Simulation summary

r²SCAN+rVV10 gives H2O adsorbed on a full inhibitor layer of butanal (bound by butanal + H* → C4H9O*; 3.0 per nm²) on hydroxylated monoclinic ZrO2 (-111) surface with a bridging OH density of 4.5 nm⁻² (1.33 nm² cell) a d(O_ads–Zr_surf), shortest of 2.35 angstrom, a d(H_ads–O_surf), shortest of 1.62 angstrom, a maximum O-H bond elongation upon adsorption of 5 % and a Bader charge of the adsorbate of 0.00 e.